the study of a defect (r2SCAN, against HSE06's band edges) predicts that a H interstitial (Hᵢ) in orthorhombic AgCu₂TaTe₂Se₂ (Cmm2, No. 35) has a defect formation enthalpy at mid-gap E_F under the growth conditions most favourable to the defect of 1.95 eV.
the study of a defect (r2SCAN, against HSE06's band edges) predicts that a Cl interstitial (Clᵢ) in cubic Mg₃WO₆ (Ia3̄, No. 206) has a defect formation enthalpy at mid-gap E_F under the growth conditions most favourable to the defect of 3.29 eV and an E_f(Cl_i) at E_F = E_VBM + E_g/2 with μ_Cl at its elemental value of 2.09 eV.
the study of a defect (r2SCAN+rVV10, against HSE06's band edges) predicts that interstitial H in SiSbAs (Pbam) has a defect formation enthalpy at mid-gap E_F under the growth conditions most favourable to the defect of 1.56 eV.
the study of a defect (r2SCAN+rVV10, against HSE06's band edges, with one trapped carrier's self-interaction removed) predicts that an As atom occupying a Se lattice site (As_Se) in cubic Sr₃PbSe₄ (I4̄3m, No. 217) has a defect formation enthalpy at mid-gap E_F under the growth conditions most favourable to the defect of 0.50 eV.
the study of a defect (r2SCAN, against HSE06's band edges) gives interstitial H in Al2C (P63/mmc) a defect formation enthalpy at mid-gap E_F under the growth conditions most favourable to the defect of 0.66 eV.
the study of a defect (r2SCAN+rVV10, against HSE06's band edges) predicts that a H interstitial (Hᵢ) in cubic MoSeBr (F4̄3m, No. 216) has a defect formation enthalpy at mid-gap E_F under the growth conditions most favourable to the defect of 2.06 eV.
the study of a defect (r2SCAN, against HSE06's band edges, with one trapped carrier's self-interaction removed) gives a Na interstitial (Naᵢ) in beta-ZrMo₂O₈ a defect formation enthalpy at mid-gap E_F under the growth conditions most favourable to the defect of -0.77 eV and a midgap interstitial formation energy E_form relative to the elemental phase of -3.82 eV.
the study of a defect (r2SCAN, against HSE06's band edges) gives Al on Si's site in AgInSiS4 (I-4) a defect formation enthalpy at mid-gap E_F under the growth conditions most favourable to the defect of 0.31 eV.
the study of a defect (r2SCAN, against HSE06's band edges, with one trapped carrier's self-interaction removed) predicts that a H interstitial (Hᵢ) in ordered inverse spinel Zn₂TiO₄ has a defect formation enthalpy at mid-gap E_F under the growth conditions most favourable to the defect of 0.46 eV.
the study of a defect (r2SCAN, against HSE06's band edges, with one trapped carrier's self-interaction removed) predicts that a P atom occupying a S lattice site (P_S) in monoclinic Zn₃BeAlAsS₄ (P2₁, No. 4) has a defect formation enthalpy at mid-gap E_F under the growth conditions most favourable to the defect of 0.39 eV.
the study of a defect (r2SCAN, against HSE06's band edges) gives a N atom occupying an O lattice site (N_O) in monoclinic Ba₂BiTaO₆ (C2/m, No. 12) a defect formation enthalpy at mid-gap E_F under the growth conditions most favourable to the defect of 2.45 eV.
the study of a defect (r2SCAN, against HSE06's band edges) predicts that a H interstitial (Hᵢ) in monazite-type NdVO₄ has a defect formation enthalpy at mid-gap E_F under the growth conditions most favourable to the defect of 0.22 eV.
the study of a defect (r2SCAN, against HSE06's band edges) predicts that a N atom occupying an O lattice site (N_O) in rhombohedral CuBeAlO₃ (R3̄m, No. 166) has a defect formation enthalpy at mid-gap E_F under the growth conditions most favourable to the defect of 3.47 eV.
the study of a defect (r2SCAN+rVV10, against HSE06's band edges) predicts that B on C's site in (CH4)8(CS2) (C2) has a defect formation enthalpy at mid-gap E_F under the growth conditions most favourable to the defect of 1.33 eV.
the study of a defect (r2SCAN, against HSE06's band edges) predicts that a Cu interstitial (Cuᵢ) in monoclinic LuTaO₄ (P2/c, No. 13) has a defect formation enthalpy at mid-gap E_F under the growth conditions most favourable to the defect of 2.53 eV and an E_f(Cu_i) at E_F = E_VBM + E_g/2 with μ_Cu at its elemental value of 2.53 eV.
the study of a defect (r2SCAN, against HSE06's band edges, with one trapped carrier's self-interaction removed) predicts that interstitial H in SrTi3O7 (P21/m) has a defect formation enthalpy at mid-gap E_F under the growth conditions most favourable to the defect of 0.00 eV.
the study of a defect (r2SCAN, against HSE06's band edges, with one trapped carrier's self-interaction removed) predicts that K on Ba's site in rock-salt BaSe (Fm-3m) has a defect formation enthalpy at mid-gap E_F under the growth conditions most favourable to the defect of -0.11 eV.
the study of a defect (r2SCAN+rVV10, against HSE06's band edges) gives a H interstitial (Hᵢ) in orthorhombic ordered Ga₀.₂₅Al₀.₇₅Sb (Pmn2₁, No. 31) a defect formation enthalpy at mid-gap E_F under the growth conditions most favourable to the defect of 1.60 eV.
the study of a defect (r2SCAN+rVV10, against HSE06's band edges) gives a H interstitial (Hᵢ) in monoclinic ordered GeTe₀.₅S₀.₅ (P2₁/c, No. 14) a defect formation enthalpy at mid-gap E_F under the growth conditions most favourable to the defect of 1.35 eV.
the study of a defect (r2SCAN, against HSE06's band edges) predicts that interstitial H in BiIrS (P213) has a defect formation enthalpy at mid-gap E_F under the growth conditions most favourable to the defect of 1.56 eV.
the study of a defect (r2SCAN, against HSE06's band edges) gives Te on I's site in Al16P8I13Br11 (P1) a defect formation enthalpy at mid-gap E_F under the growth conditions most favourable to the defect of 0.68 eV.
the study of a defect (r2SCAN, against HSE06's band edges) predicts that V on Ac's site in Ac2GaAlO6 (Fm-3m) has a defect formation enthalpy at mid-gap E_F under the growth conditions most favourable to the defect of 3.14 eV.
the study of a defect (r2SCAN+rVV10, against HSE06's band edges, with one trapped carrier's self-interaction removed) gives a Na atom occupying a Cd lattice site (Na_Cd) in triclinic Cd₄ZnBe₃S₈ (P1, No. 1) a defect formation enthalpy at mid-gap E_F under the growth conditions most favourable to the defect of 0.10 eV.
the study of a defect (r2SCAN, against HSE06's band edges) predicts that a Ga atom occupying a Si lattice site (Ga_Si) in monoclinic Be₉Al₂₂Si₉As₄₀ (P2, No. 3) has a defect formation enthalpy at mid-gap E_F under the growth conditions most favourable to the defect of -1.15 eV.
the study of a defect (r2SCAN, against HSE06's band edges, with one trapped carrier's self-interaction removed) predicts that As on Se's site in CsCdScSe3 (Cmcm) has a defect formation enthalpy at mid-gap E_F under the growth conditions most favourable to the defect of 0.65 eV.
the study of a defect (r2SCAN, against HSE06's band edges) predicts that interstitial H in LiTaO2 (P63/mmc) has a defect formation enthalpy at mid-gap E_F under the growth conditions most favourable to the defect of 2.76 eV.
the study of a defect (r2SCAN, against HSE06's band edges) gives a vanadium atom occupying a Ti lattice site in monoclinic BaTi₅O₁₁ (P2₁/c, No. 14) a defect formation enthalpy at mid-gap E_F under the growth conditions most favourable to the defect of -0.34 eV.
the study of a defect (r2SCAN+rVV10, against HSE06's band edges) predicts that interstitial H in AgHgTeI (P212121) has a defect formation enthalpy at mid-gap E_F under the growth conditions most favourable to the defect of 1.72 eV and a formation energy of H_i⁺ at the VBM of 0.71 eV.
the study of a defect (r2SCAN, against HSE06's band edges, with one trapped carrier's self-interaction removed) gives interstitial Na in HfPO3N (P41) a defect formation enthalpy at mid-gap E_F under the growth conditions most favourable to the defect of 5.93 eV and an E_f(Na_i) at E_F = E_VBM + E_g/2 with μ_Na at its elemental value of 3.32 eV.
the study of a defect (r2SCAN+rVV10, against HSE06's band edges, with one trapped carrier's self-interaction removed) gives a Sb atom occupying a Te lattice site (Sb_Te) in hexagonal ZnBe₂Te₃ (P6₁, No. 169) a defect formation enthalpy at mid-gap E_F under the growth conditions most favourable to the defect of 0.12 eV.
the study of a defect (r2SCAN, against HSE06's band edges) gives a H interstitial (Hᵢ) in cubic ordered Mg₀.₂₅Zn₀.₇₅Te (P4̄3m, No. 215) a defect formation enthalpy at mid-gap E_F under the growth conditions most favourable to the defect of 2.11 eV.
the study of a defect (r2SCAN+rVV10, against HSE06's band edges, with one trapped carrier's self-interaction removed) predicts that a P atom occupying a S lattice site (P_S) in tetragonal ordered Hg₀.₂₅Zn₀.₇₅S (I4̄2m, No. 121) has a defect formation enthalpy at mid-gap E_F under the growth conditions most favourable to the defect of 1.44 eV.